Q: What does PBEsol ΔSCF on r2SCAN+rVV10 geometries give for a surface Y atom (bonded to 5 O, and to Cl of the adsorbate; 1.4 Å below the adsorbate-free surface's top heavy atom) beside reacted MoO2Cl2 (split into ClMoO2 (on O and Y) and Cl (on Y)) on fluorinated bixbyite Y2O3(111) surface (3.1 bridging F/nm²) (surface coverage 0.52 nm⁻²) (remark: its lab check passed, but had no case like this; its calibration, in a metal, may not carry over; other products may be lower; less sure for a transition metal in a compound)?
A: The Y 3d5/2 core-level binding energy (CLBE, from the surface's pre-adsorption vacuum level, aligned to one measured peak) is 161.27 eV.